## Nb3N (#62)
N12 results
density of states within about 0.4 eV of the Fermi energy: 0.552 states/eV per atom

## Si2C (#141)
BLYP results
remark: doubtful: it includes the strain energy of another functional's geometry
enthalpy of formation: 0.2 eV per atom

## Pd7Ni5 (C2/m), (100) surface, 5.4 Å film
r2SCAN results
net magnetic moment μ: 0.5 μB/atom

## SrI2 (Pbca), (010) surface, 22.7 Å film
PBEsol+D3(BJ) results
electron affinity: 2.5 eV

## MgScHfFe (#99), neutral magnesium vacancy, 32-atom supercell
r2SCAN results
average outward movement of the atoms coordinating the defect site: -0.009 Å
maximum host-atom displacement: 0.104 Å

## Cs2NiH4(100) slab (#139), 6.1-Å-thick slab
PBEsol results
surface energy per unit area: 0.2 J/m2

## Ni8Te (#139)
PBEsol+DMFT results
long-time d-shell moment in the paramagnet (maximum over sites): 0.238 Bohr magnetons
largest unscreened (instantaneous) d-shell local moment: 1.022 Bohr magnetons
quasiparticle mass enhancement factor m*/mb: 1.976

## InGa3Al2Sb6 (#5), neutral aluminum antisite on the gallium site (site 2 of 3), 36-atom supercell
r2SCAN results
average outward movement of the atoms coordinating the defect site: 0.009 Å
maximum host-atom displacement: 0.011 Å